trigonal ordered Mg$_{0.25}$Cd$_{0.5}$Zn$_{0.25}$S (space group P3m1), uniaxially strained by +2% along [1-100], zero transverse strain by mBJ → m$_{h}$* (harmonic average over directions) 0.751 m0
Ge$_{2}$S$_{5}$Sb$_{2}$, 2D sheet by PBE → ionization energy 5.57 eV
cubic SiV$_{3}$, biaxially strained by -3% in the (111) plane by r²SCAN → D(E) averaged from about 0.2 eV below to about 0.2 eV above E$_{F}$ 1.214 states/eV per atom, strain energy 21.37 meV atom⁻¹, ⟨σ$_{∥}$⟩ (tension positive) -10.51 GPa
tetragonal CaO$_{6}$SnTi$_{2}$ (space group P4/mmm) by PBEsol → formation energy per atom -2.76 eV/atom
KLaTi2O6 (space group P4/mmm), -1% biaxial strain in the (001) plane by LDA → strain energy 3.215 meV atom⁻¹, ⟨σ$_{∥}$⟩ (tension positive) -4.257 GPa
rhombohedral MgO$_{2}$Pt (space group R-3m), at the lattice parameters of MgNiO$_{2}$ by PBE → average nearest-neighbour interatomic distance 2.060 angstrom, average distance from the Pt site to its 6 nearest neighbors 2.244 angstrom
orthorhombic AlMo (space group Cmmm) by PBEsol → v$_{t}$ (polycrystal) 3.510 km s⁻¹, θ$_{D}$ from elastic constants 474.5 K
tetragonal BaO$_{4}$RuSr (space group I4mm), biaxially strained by -4.5% in the (001) plane by PBEsol → strain along the (001) plane normal 2.999 %